As1 N1 O1 U2 (P3m1) | r2SCAN | on-site magnetic moment m_As -0.13 Bohr magnetons | on-site magnetic moment m_O -0.05 Bohr magnetons | on-site magnetic moment m_N -0.13 Bohr magnetons